Calculations on Li2ZnGe3 (space group Pmn21) (anion: Ge) with r²SCAN yield a hydrolysis energy (forming GeH4) of -1.51 eV per H₂O.